{"compound": "amorphous InGaZnO4 (cooled at 3 K/ps)", "system": "O atom (bonded to 2 Ga and 1 Zn; 3.04 Å from the defect) at an O vacancy holding one H (charge +1; as H on metal; the missing O was bonded to 1 Ga and 3 Zn; nearest metals Ga at 1.8 Å, Zn at 1.9 Å, Zn at 2.9 Å, Zn at 3.1 Å and Ga at 3.3 Å)", "method": "DFT (r2SCAN)", "remark": "such values missed their lab check; a learned potential made the glass; includes a lasting rearrangement of the glass", "quadrupole coupling C_Q of ¹⁷O [MHz]": 5.03, "field-gradient asymmetry η": 0.68}